MgCd2SSe2 (No. 156) was studied in PBEsol (remark: without LO-TO splitting), where its highest phonon wavenumber at q = 0 (without LO–TO splitting) equals 274 cm-1.
Within RS-DDH+SOC, Ag2GeTeO6 (No. 146) is found to have a computed bandgap energy of 2.65 eV.
Within PBEsol, In4P2AsSb (No. 156) (at p = 2 GPa) (remark: without LO-TO splitting) is found to have a highest phonon wavenumber at q = 0 (without LO–TO splitting) of 323 cm-1.
Within MACE-MPA-0 (machine-learned potential), Ba3BeN2S (No. 123) is found to have an atomic volume of 24.8 Å^3/atom.
Fe6AlGaGe4 (No. 71) was studied in HSE06, where its atomic volume equals 15.5 Å^3/atom.
Within N12, Al4P2AsSb (No. 38) (remark: doubtful) is found to have a mean electronic dielectric constant ε∞ of 9.122 and a directionally averaged long-wavelength refractive index of 3.020.
Hg2SeS (Cmmm) was studied in mBEEF, where its heat of formation equals -0.16 eV atom⁻¹.
Within r²SCAN, Mg2SnPbS2Se2 (No. 8) is found to have an atomic volume of 23.2 Å^3/atom.
BaGaSi (No. 187) was studied in SG4, where its computed bandgap energy equals 0.00 eV.
Within PET-OMat-S (machine-learned potential), La2ZnCd3 (No. 187) is found to have a heat of formation of -0.36 eV atom⁻¹.
Within PBEsol, In4RhCu (No. 97) is found to have a heat of formation of -0.21 eV atom⁻¹.
VTa2 (No. 164) was studied in optB88-vdW, where its DOS near EF (about ±0.2 eV) equals 1.562 states/eV per atom and its mean carrier speed at the Fermi energy equals 3.150 10⁵ m/s.